First-principles data

monoclinic Sn₃AgCo₃ [Cm, no. 8] was studied in DFT-PBEsol, where its formation energy per atom equals 0.06 eV atom⁻¹.